Calculated properties

When the band of the rock of CH2 bonded to C and Ru (mixed with the rock of CH3 bonded to C; the lower in wavenumber of 2 such; one mode per cell) at the reacting site after the step Ru(dmbd)(CO)3 → Ru(dmbd)(CO)2* + CO* (dmbd = 2,3-dimethylbutadiene) on clean Mo(110) (1.1 nm² cell) is calculated with r²SCAN+rVV10 (remark: such values missed their lab check in r2SCAN+rVV10; the product may have lower forms), the harmonic frequency ω is 995 cm-1 and the vibrational wavenumber in the harmonic approximation with hydrogen exchanged for deuterium is 764 cm-1.

We ran DD-PBE0 on HSE06 geometries on a defect pair of a Si-for-Ga substitution and an O-for-P substitution in GaP (charge +1, spin 1/2, about Cs symmetry, nucleus: Ga with 4 P at 2.36 to 2.37 Å, 3.78 Å from the atom with the most spin, mean of 2 alike) (remark: this charge is never the stable one; the isotropic part lacks core polarization) and found that its Fermi contact term for ⁶⁹Ga is 72.8 MHz and its ⁶⁹Ga anisotropic hyperfine parameter b (A∥ = a + 2b) is 3.55 MHz.

When VSi2 in P6222, hexagonal (C40 structure, in shear on (11-21) along [-12-1-3], other stresses relaxed) is calculated with r²SCAN (remark: not checked against measurements), the engineering shear strain at peak shear stress is 21 %.

When adsorbed CH2C(CH)N → adsorbed CH2CCH + adsorbed N on θ-CuAl2(101) with Al/Cu termination is calculated with harmonic transition-state theory on rev-vdW-DF2 (remark: this method missed its lab check on barriers; the surface itself rearranges), the log10 of the forward rate constant in s⁻¹ at 200 °C is 3.7, the log10 of the forward rate constant in s⁻¹ at 300 °C is 5.5, the log10 of the forward rate constant in s⁻¹ at 400 °C is 6.8 and the log10 of the reverse rate coefficient in s⁻¹ per surface site at 300 °C, for unit coverages of the reacting species is 4.5.

We ran r²SCAN on an O atom (bonded to 4 Zn; 3.04 Å from the defect) at an O vacancy holding one H (charge -1; as H on metal; the missing O was bonded to 1 In and 2 Zn; nearest metals Zn at 1.7 Å, Zn at 1.9 Å, In at 2.1 Å, Zn at 3.3 Å and Zn at 3.5 Å) in a-In-Zn-O (cation ratio In:Zn = 1:1) (remark: such values missed their lab check; a learned potential made the glass; it may ionize in a larger cell; metals trap two of the electrons, and in HSE06 such forms are almost never as stable as charge +1; the sign means little, as η is near 1) and found that its nuclear quadrupole coupling constant C_Q of ¹⁷O is 2.03 MHz and its EFG asymmetry parameter η is 0.96.

We ran LAK ΔSCF on r²SCAN geometries on a Mo atom (bonded to 1 F at 2.14 Å and 9 Mo at 2.64 to 3.15 Å; bonded to the added F; in the electrode's outer plane) at interstitial F (1.7 Å into the amorphous SiO2 from the electrode's outer plane) in a stack of Mo(110)–amorphous SiO2–Mo(110) junction with O added at an areal density of 1.8 nm⁻² (remark: atoms' shifts narrowly missed their lab check; one small model of the interface; the stack has a lower, rebuilt form) and found that its Mo 3d5/2 XPS peak position in binding energy (E_F = 0, calibrated to one measured peak) is 228.11 eV and its Mo 3d core-electron binding energy (CEBE) minus its mean inside the electrode without the defect is -0.01 eV.

When the etch step *OH + *OH → *O + H2O(g) (H2O forming from OH and a neighbouring OH; once the site has reacted with 2 HF) on bare NiO(100) (1.38 nm² cell) is calculated with rev-vdW-DF2//r²SCAN+rVV10 (remark: not checked against measurements; no Hubbard U; the initial surface may have a lower form; the reference surface relaxed to a lower form), the overall reaction energy to the desorbed products is 1.28 eV.

When oxygen interstitial close to the SiO2/Si3N4 interface (1.5 Å into the amorphous Si3N4 from interface 2, bonded to 3 Si at charge +2, bonded to 2 Si at charge -2) is calculated with r²SCAN (remark: one site in one model; one charge is only metastable; the glass itself may hold the carrier; includes a wider rearrangement of the stack; the defect moves or rebonds away from this site; the same calculation in HSE06 missed its lab check), the (+2/+1) charge transition level above the a-Si3N4 VBM is -0.65 eV and the (+1/0) charge transition level above the a-Si3N4 VBM is -0.33 eV.

When interstitial nickel at an a-type threading edge dislocation (TED) in GaN in P63mc, hexagonal (Burgers vector 1/3⟨11-20⟩, line along [0001], glide plane (1-100), core structure: 5/7 ring, one defect per 10.4 Å of line) is calculated with r²SCAN (remark: this method missed its lab check in Si; an electronic state is unsure), the dislocation binding energy (positive = attractive), E_F at 51% of the gap above the VBM, charge 0 at the core and +1 in the bulk is 4.20 eV, the defect–dislocation binding energy for q = +1, positive for attraction is 4.14 eV and the defect–dislocation binding energy for q = 0, positive for attraction is 4.48 eV.

We ran HSE06 on a Cr-for-Al substitution in AlN (net spin 2 μB at charge +1 and 3 μB at charge 0) and found that its ΔQ (+1/0) is 1.06 amu^½ Å and its maximum atomic displacement between charge states +1 and 0 is 0.14 Å.

We ran a mean-field microkinetic model on r²SCAN+rVV10//rev-vdW-DF2 (worse than guessing on published processes) on thermal ALD of Co on the (0001) surface of Co with alternating Co(Me-amd)2 and H2O pulses, precursor first (doses: 10 Pa for 2 s then 100 Pa for 10 s, with 5 s purges, Me-amd: N,N'-dimethylacetamidinate) (remark: this model missed its lab check; the model has no sink for the precursor's carbon, so any that stays limits growth; no sign that the precursor is stable; the precursor may be bound too weakly, as this method favours another spin; saturation is unsure, as dense layers rebuild the surface) and found that its upper temperature limit of the ALD window (scanned from 50 to 400 °C) is 400 °C.

We ran harmonic transition-state theory on rev-vdW-DF2 on the reaction Ru(CH2CHCHCH2)(PhEt)* → Ru(PhEt)* + CH2CHCHCH2* on Ru(10-15) precovered with 5.9 NH per nm² (1.69 nm² cell, PhEt: ethylbenzene) (remark: this method missed its lab check on clean surfaces' barriers; the layer rearranges into a higher form than its reference, and a lower one may exist; the search may have missed a lower arrangement of the layer; may be too fast, as any rise to the separated fragments isn't counted) and found that its log10 of the forward rate constant in s⁻¹ at 200 °C is 7.9, its log10 of the forward rate constant in s⁻¹ at 300 °C is 8.8, its log10 of the forward rate constant in s⁻¹ at 400 °C is 9.4 and its log10 of the unblocked reaction probability per gas-surface encounter at 300 °C (no blocking by the layer) is 0.0.